DFT results

PBEsol run on Zr8Au (I4/mmm), (100) face, slab thickness = 9.6 Å finished: surface energy γ = 1.89 J/m2
PBEsol run on NaCl-type thorium monocarbide, (001) face, slab thickness = 10.6 Å finished: workfunction = 2.91 eV
r2SCAN run on dhcp iron monohydride, (11-20) face, slab thickness = 6.5 Å finished: net magnetization = 1.33 Bohr magnetons per atom
r2SCAN run on SrCaU2O8 (P2/m), V_{O}⁰ (site 3 of 4), periodic cell with 24 atoms finished: net magnetic moment of the simulation cell (spin only) = 2 μ_B, largest on-site spin moment = 0.798 μ_B
SOGGA run on Sr2Zn2GeSn (P-6m2), Si substituting for Ge, 1 in 4 (remark: doubtful: it includes the strain energy of another functional's geometry) finished: ΔE_sub = 0.33 eV
HSE06 run on In5Al3N8 (Pm), V_{In}⁰ (site 1 of 4), periodic cell with 32 atoms finished: calculated max. energy gap near EF = 1.063 eV, calculated energy gap between occupied and unoccupied states = 1.063 eV, net magnetic moment of the simulation cell (spin only) = 3 μ_B, largest on-site spin moment = 0.691 μ_B
mBEEF run on LaLu2AlO6 (Pmn21), (110) face, slab thickness = 9.3 Å finished: conduction band minimum below the vacuum level = 1.84 eV
PBEsol run on IrRh2Pt (R-3m), (11-20) face, slab thickness = 8.1 Å finished: surface energy γ = 2.85 J/m2
PBEsol run on CrFe2Al (F-43m) (remark: doubtful) finished: net magnetization = 0.67 Bohr magnetons per atom; vs observed: CrFe2Al (L21, Fm-3m): saturation moment per atom = 0.417 μB (4.2 K)
HSE06 run on ScAu5 (P-62m), (10-10) face, slab thickness = 13.0 Å finished: DOS within ~0.2 eV of EF = 0.347 states/eV per atom
HSE12s run on Pd6Ag2B (Fm-3m), (111) face, slab thickness = 13.9 Å (remark: doubtful: it includes the strain energy of another functional's geometry) finished: surface energy γ = 1.03 J/m2
MACE-MPA-0 (machine-learned potential) run on V9Te5Se3 (P1) finished: elastic-constant Debye temperature TD = 260.6 K